crystal & case & theory & remark & result \\
\hline
the aqueous equilibrium [Ge(OH)6]²⁻ + C3H6O3 ⇌ [Ge(C3H4O3)(OH)4]²⁻ + 2 H2O & ligand, in any protonation state: L-lactate & ωB97M-V/C-PCM//B3LYP-D4 with no outer waters & not checked against measurements, and ωB97M-V/SMD's mean absolute error on binding constants is 9.3 log units & logarithm of the equilibrium constant (log_10 K) at 25 °C 16.7 \\
gaseous Zn(NHMe) & name: (methylamido)zinc & ωB97M-V//ωB97X-D3(BJ) & spin-contaminated & Zn 4s character of the vertically ionized orbital 41 %; N 2p character of the vertically ionized orbital 40 %; H 1s character of the vertically ionized orbital 4 %; hole-orbital weight outside the occupied free-atom shells (vertical ionization) 10 %; rms radius of the hole orbital for vertical ionization 2.0 Å \\
O_i near the a-HfO₂/a-In₂O₃ interface & 1.7 Å into the amorphous HfO2 from interface 2, bonded to 2 In + 1 O at charge +2, bonded to 2 Hf + 1 In at charge -2, Fermi level at the VBM of amorphous In2O3, against O2 molecules & HISS & one site in one model; not converged with the cell's size; not checked against measurements & formation energy (q = 0) 1.02 eV \\
a P vacancy near the interface of pseudomorphic In0.5Ga0.5As on InP(001) & 8.2 Å into the InP from interface 1, at a site bonded to 4 In, Fermi level at the VBM of In0.5Ga0.5As, against black P & HISS & one site in one model; not checked against measurements & formation energy (q = +1) 2.64 eV; formation energy (q = 0) 3.54 eV; formation energy (q = -1) 4.27 eV \\